Computed values

V₅Se₈ [C2/m], neutral point defect Se_V (site 1 of 3), 26-site supercell, μ_Se at the Se-rich limit / DFT-PBEsol / formation energy: 1.1 eV